Within GGA-PBEsol, AlAuCu2 [P4/mmm] (using the Pd2AuAl cell parameters) is found to have an elastic modulus C44 of 50.73 GPa.
MnIn4CuSe8 [R3m] was studied in PET-OMat-S (machine-learned potential), where its elastic modulus C44 equals 14.74 GPa, its ν_VRH equals 0.353, its longitudinal acoustic velocity (polycrystalline average) equals 3.701 km/s, its transverse acoustic velocity vT in polycrystalline form equals 1.766 km/s and its θD from elastic constants equals 201.3 K.